Within r²SCAN, neutral helium in an interstitial position in BeO (space group P63/m) (36-site supercell, μ_Be at the Be-rich limit) is found to have an E_f of 0.34 eV.

Sb2TeSe4 (space group C2/m) was studied in r2SCAN+D3(BJ), where its volume per atom equals 34.0 A^3/atom.

BaSn3O4 (space group P-62c) was studied in SCAN+rVV10, where its theoretical widest band gap in the vicinity of the Fermi level equals 2.128 eV and its theoretical ε(lowest unoccupied) − ε(highest occupied) equals 2.128 eV.

Within DD-r2SCANH, ilmenite-type ZnSiO3 (space group R-3) is found to have a theoretical widest band gap in the vicinity of the Fermi level of 7.497 eV and a theoretical ε(lowest unoccupied) − ε(highest occupied) of 7.497 eV.

A neutral missing silver atom (site 3 of 3) in Ag2SnSe3 (space group Fdd2) (24-atom supercell) was studied in r²SCAN, where its theoretical widest band gap in the vicinity of the Fermi level equals 0.219 eV and its theoretical ε(lowest unoccupied) − ε(highest occupied) equals 0.000 eV. As measured, undoped Ag2SnSe3 (phase not stated) has a band gap of 0.81 eV (293 K, photoelectric measurements).

Within r²SCAN, sulfur replacing arsenic in In3AlN3As (space group P3m1) (1 of 4 replaced) is found to have an electronic density of states near the Fermi level (within about 0.4 eV) of 0.049 states/eV per atom.

Within r²SCAN, Ga substituting for B in Sc2CrIr5B2 (space group P4/mbm) (1 in 8) is found to have an electronic density of states near the Fermi level (within about 0.4 eV) of 0.381 states/eV per atom, a spin polarization near the Fermi level of 53.54 %, a M_tot per cell of 11.43 μB and a max. atomic spin moment m_s of 2.814 μB.

Germanium replacing arsenic in Ba2Ca2As2O (space group I4/mmm) (1 of 10 replaced) was studied in optB88-vdW (remark: doubtful: it includes the strain energy of another functional's geometry), where its substitution energy E_sub equals 2.27 eV.

Within r²SCAN, Zn4As5P3 (space group P1) is found to have a mass density of 4.593 g cm⁻³, a ⟨d_NN⟩ of 2.334 Å, a length of lattice vector a of 5.225 Å, a cell length b of 5.274 Å, a c lattice constant of 9.564 Å and an average distance between P and its 4 nearest neighbours of 2.348 Å.

Within MACE-MPA-0 (machine-learned potential), RhPt2Cu4Ni (space group I4/mmm) is found to have a heat of formation of -0.03 eV/atom.

Hg2SO4 (space group P2/c) was studied in GGA-PBEsol, where its directional harmonic mean hole mass ⟨1/m_h*⟩⁻¹ equals 0.495 m₀.

Within HLE16, gallium replacing silver in AgNCO (space group R-3) (1 of 6 replaced) is found to have a theoretical widest band gap in the vicinity of the Fermi level of 3.733 eV and a theoretical ε(lowest unoccupied) − ε(highest occupied) of 3.733 eV.

Within r²SCAN, cadmium replacing manganese (site 1 of 2) in CoMn2TiO6 (space group R3) (1 of 8 replaced) is found to have a length of lattice vector a of 5.066 Å, a c lattice constant of 13.85 Å, an average distance from the impurity site to the 6 nearest atoms of 2.262 Å and a relative change in volume per atom of 1.657 %.

Pt substituting for Cd in zinc-blende CdSe (space group F-43m) (1 in 16) was studied in HSE (remark: doubtful: a missing or small moment may come from starting with too little spin, or none), where its theoretical widest band gap in the vicinity of the Fermi level equals 0.741 eV and its theoretical ε(lowest unoccupied) − ε(highest occupied) equals 0.000 eV. Measurements on undoped CdSe (zincblende, F-43m) find a band gap of 1.7 eV (300 K).

Within HSE, Ge substituting for Al (next to 6 Al and 6 V) in V2Al3 (space group P4/m) (1 in 18) is found to have an electronic density of states near the Fermi level (within about 0.4 eV) of 0.436 states/eV per atom.

Bismuth replacing silicon (site 1 of 4) in Ge3Si (space group P3m1) (1 of 12 replaced) was studied in r2SCAN+rVV10 (remark: doubtful: it includes the strain energy of another functional's geometry), where its substitution energy E_sub equals 1.34 eV.

Phosphorus replacing nitrogen (site 3 of 5) in Ga5AlN5As (space group Cm) (1 of 15 replaced) was studied in HSEsol, where its electronic density of states near the Fermi level (within about 0.4 eV) equals 0.026 states/eV per atom.

Within GGA-PBEsol, Er substituting for Ti in BaTiO3 (space group Amm2) (1 in 8) is found to have a length of lattice vector a of 3.985 Å, a cell length b of 5.714 Å, a c lattice constant of 5.737 Å, an average distance from the impurity site to the 6 nearest atoms of 2.128 Å and a relative change in volume per atom of 2.968 %.

Within rVV10, neutral selenium on the tin site (site 1 of 4) in ZrSn4S2Se8 (space group P3m1) (45-atom supercell, referenced to the pure elements) is found to have an E_f of 1.64 eV.

A neutral As vacancy (site 3 of 4) in Ga3PAs2 (space group Pm) (24-atom cell, from the pure elements) was studied in GGA-PBEsol, where its E_f equals 2.91 eV.

The (110) surface of HfTiTaPd (space group P4mm) (4.6 Å film) was studied in r²SCAN, where its E_surf equals 1.99 J m-2.

The (100) surface plane of ScHfIr2 (space group I4/mmm) (4.4 Å slab) was studied in HSE, where its E_vac − E_F equals 3.94 eV.

Within r2SCAN-L, a neutral missing palladium atom in Ti3VPdSi3 (space group Pm) (32-atom supercell, referenced to the pure elements) (remark: doubtful: it includes the strain energy of another functional's geometry) is found to have an E_f of 1.49 eV.

Within PET-OMat-S (machine-learned potential), VRu4Ge3 (space group I4/mmm) is found to have a heat of formation of -0.25 eV/atom.

Within r²SCAN, the (10-10) surface of PbSe (space group P63/mmc) (14.6 Å film) is found to have a ⟨d_NN⟩ of 2.953 Å, a slab thickness d between the centres of the outermost atoms of 13.31 Å and a shortest interatomic distance d_min of 2.918 Å.

CdCo2F6 (space group P-31m) was studied in PBEsol+DMFT, where its theoretical band gap E_g equals 5.26 eV.

A neutral missing calcium atom in SrCaAuAl (space group Amm2) (24-atom supercell, referenced to the pure elements) was studied in DFT-LDA (remark: doubtful: it includes the strain energy of another functional's geometry), where its E_f equals 2.29 eV.

Within r²SCAN, a neutral indium self-interstitial in In3Al2NP4 (space group Cm) (30-atom supercell, referenced to the pure elements) is found to have an E_f of 3.49 eV.

Within optB88-vdW, Cs3K2RbS6 (space group Imm2) is found to have a CBM effective mass of 0.67 m₀.

A neutral missing nitrogen atom in OsCd2C6N6 (space group P-31m) (30-atom supercell, referenced to the pure elements) was studied in MACE-MPA-0+D3(BJ) (machine-learned potential), where its E_f equals 4.38 eV.

Within GGA-PBEsol, gallium replacing tin in CaSnF6 (space group Fm-3m) (1 of 4 replaced) is found to have a M_tot per cell of 1.002 μB and a max. atomic spin moment m_s of 0.142 μB.

The (001) surface plane of PtSi2 (space group Pnnm) (12.5 Å slab) was studied in HSE (remark: doubtful: it includes the strain energy of another functional's geometry), where its E_surf equals 1.46 J m-2.